the RhIrLaAs₂(100) surface (space group P4/nmm) (film thickness 6.5 Å) was studied in rev-vdW-DF2, where its work function equals 4.1 eV.
The (101) surface of Mg4GaSn (space group P4/mmm) (3.8 Å film) was studied in HSE06 hybrid DFT (remark: doubtful: it includes the strain energy of another functional's geometry), where its surface energy equals 0.6 J/m2.